Simulation summary

| compound | symmetry | system | theory | remark | electron affinity [eV] |
|---|---|---|---|---|---|
| Ca3InN3 | P63/m | (0001) surface, 12.5 Å film | BLYP | - | 2.89 |
| Sn3SeTe2(11-20) surface | P-3m1 | 8.7 Å slab | WC | - | 3.80 |
| InAl2B2As5(010) surface | Cm | 5.6 Å slab | HSE06 | - | 4.78 |
| Cs2AuCdO | P21/m | (010) surface, 4.9 Å film | HSE06 | - | 1.47 |
| In5P2As2Sb | Cm | (010) surface, 6.5 Å film | PBEsol+D3 | - | 4.40 |
| Ga4Al2AsSb5(100) surface | C2 | 12.8 Å slab | HSE12s | - | 4.04 |
| VPO5 | - | atomically thin sheet | PBEsol+U | - | 5.59 |
| Ga2AlAsSe3(010) surface | Cm | 9.7 Å slab | HSE12 | doubtful: the cell's symmetry or starting geometry may have kept it from a lower structure | 3.81 |
| Ca3STe2(10-10) surface | P63/mmc | 3.7 Å slab | r²SCAN | - | 2.77 |
| Ba2SrCl6(110) surface | Immm | 8.2 Å slab | HISS | - | 1.43 |
| ordered In0.2Al0.8As0.8Sb0.2(11-20) surface | R3m | 6.2 Å slab | LDA | - | 4.94 |
| LiCN4H2O | - | B_{C} in a sheet, 1/4 substitution | PBEsol | doubtful | 4.68 |
| full-Heusler Ba2AuSb(110) surface | - | 14.3 Å slab | optB86b-vdW | - | 2.83 |
| KAg2PSe4(100) surface | I-42m | 6.8 Å slab | r²SCAN | - | 3.32 |
| MnBr2 | P63mc | atomically thin sheet, 3-layer-thick film | HSE06 | doubtful | 3.25 |
| BiSbSeTe2 | - | P substituting for Sb in a sheet, 1 in 7 | PBEsol | doubtful | 4.47 |
| ordered InP0.5Sb0.5 | - | (110)-oriented slab, t ≈ 9 Å, outermost P atoms replaced with As | PBEsol+D3 | - | 3.73 |
| TlAt(001) surface | Fm-3m | 3.5 Å slab | HSE06 | - | 2.62 |
| TaSiC2(010) surface | Cm | 6.5 Å slab | HSEsol | doubtful | 3.81 |
| LiAuC2(11-20) surface | P-6m2 | 16.9 Å slab | HISS+SOC | - | 4.79 |
| PdSnSe4 | P2/m | sheet, 2 layers | TM | - | 5.05 |
| Sb2S2Te | R3m | sheet, 2 layers | r²SCAN | doubtful | 4.00 |
| CdI2-type SiS2 | - | atomically thin sheet, thickness 1 layer | r2SCAN+rVV10 | - | 5.00 |
| BiAlO3 | - | (100)-oriented slab, ca. 8 Å thick, in the ordered crystal's own setting, outermost Bi sites occupied by Sc | r²SCAN | - | 3.04 |